{"formula": "clean Co(0001) surface", "case": "reaction C4H9S* → C4H8 + SH* at a full inhibitor layer of butanethiol (bound by BuSH → C4H9S* + ½ H2; 6.1 per nm²), 1.47 nm² of surface per supercell", "xc": "r2SCAN+rVV10", "product-state length of the newly formed H–S bond [angstrom]": 1.39}